First-principles data

| Crystal | Case | Functional | Remark | Result |
|---|---|---|---|---|
| α-cristobalite SiO2(101) at a hydroxyl coverage of 4.9 nm⁻² (one OH per silanol Si) | reaction Zr-O-H* + InMe3 → Zr-O-InMe2* + CH4 (next cycle's ligand exchange; following O-H* + ZrCl4 → O-ZrCl3* + HCl and then O-ZrCl3* + H2O → O-ZrCl2(OH)* + HCl and then O-ZrCl2(OH)* + H2O → O-ZrCl(OH)2* + HCl and then O-ZrCl(OH)2* + H2O → O-Zr(OH)3* + HCl; the grafted Zr is bonded to one O and one OH of the surface), 1.63 nm² supercell | transition-state theory on HSE06-D3(BJ)//r2SCAN+rVV10 | r2SCAN+rVV10 missed its lab check on barriers | log10 of the rate constant (s⁻¹) for reaction from the adsorbed state at 300 °C 6.9; log10 of the rate constant (s⁻¹) for reaction from the adsorbed state at 400 °C 7.5 |
| H-covered InN(000-1) | reaction Al(CH3)3(g) + H* → Al(CH3)2* + CH4(g) (exchange with a surface group; the molecule's C atom bonds to the surface group's H atom, and the rest of the molecule stays on the surface) at a surface N atom, H on three top atoms in four, 1.30 nm² cell | transition-state theory on HSE06-D3(BJ)//r2SCAN+rVV10 | not checked against measurements | log10 of the rate constant in s⁻¹ from the adsorbed state at 400 °C 2.3; log10 of the rate constant in s⁻¹ from the adsorbed state at 550 °C 4.5; log10 of the rate constant in s⁻¹ from the adsorbed state at 700 °C 5.9 |